formula & symmetry & theory & remark & result \\
\hline
rhombohedral AlSc$_{3}$Te$_{6}$ & R$\bar{3}$, #148 & r2SCAN & - & hole mass (harmonic mean over directions) 0.246 m_e; shear modulus (Hill average) 26.03 GPa; Young's modulus (Hill average) 63.92 GPa; elastic constant C11 74.09 GPa; elastic constant C12 19.63 GPa; elastic constant C13 22.04 GPa \\
tetragonal V$_{2}$ScLaO$_{8}$ & I$\bar{4}$m2, #119 & r2SCAN & doubtful & hole mass (harmonic mean over directions) 1.477 m_e \\